VLiSe2 in R3m | DFT-PBEsol | energy of formation -1.0 eV per atom
OsRuPO5 in C2/c | MACE-MPA-0 (machine-learned potential) | energy of formation -1.2 eV per atom
Pt3SnS2Se6 in Pm, sheet, 1 layer | MS-B86bl (remark: doubtful: it includes the strain energy of another functional's geometry) | energy of formation -0.4 eV per atom
TiMnO4 in P2/c | DFT-PBEsol (remark: not the ground state) | energy of formation -2.4 eV per atom
SRO (SrRuO3) in P63/mmc | DFT-HSE06 (remark: doubtful: it includes the strain energy of another functional's geometry) | energy of formation -1.8 eV per atom
Al5PSb4 in I-4 | DFT (LDA) (remark: doubtful: it includes the strain energy of another functional's geometry) | energy of formation -0.2 eV per atom
ZnSb2 in P43212 | PET-OMat-S (machine-learned potential) | energy of formation 0.0 eV per atom
niobium disulfide (NbS2) in P-6m2 | r2SCAN+rVV10 (remark: doubtful: it includes the strain energy of another functional's geometry) | energy of formation -1.3 eV per atom [observed: NbS2 (phase not stated): formation enthalpy -356 kJ/mol (298.15 K)]
LaInSe3 in P21/m | PBEsol+D3(BJ)-ATM (remark: doubtful: it includes the strain energy of another functional's geometry) | energy of formation -1.1 eV per atom
In2Sc2TeSe3 in R3m | DFT-r2SCAN | energy of formation -1.3 eV per atom
Ga2Co4Ca3 in C2/m | PET-OMat-S (machine-learned potential) | energy of formation -0.2 eV per atom
LaPd2Sn2 in C2/m | DFT-HSE06 (remark: doubtful: it includes the strain energy of another functional's geometry) | energy of formation -1.0 eV per atom
Ca3PdCu in P21/m | r2SCAN+SOC (remark: doubtful: it includes the strain energy of another functional's geometry) | energy of formation -0.4 eV per atom
AgCo in P-3m1 | TM (remark: doubtful: it includes the strain energy of another functional's geometry) | energy of formation 0.3 eV per atom
ZnAgPSO3 in P1 | DFT-r2SCAN | energy of formation -1.4 eV per atom
TiZrHfS2Se4 in P-1 | r2SCAN+D3(BJ) | energy of formation -1.6 eV per atom